{"formula": "TiCd", "sg": "P4/nmm", "xc": "r2SCAN", "ΔHf [eV/atom]": -0.1}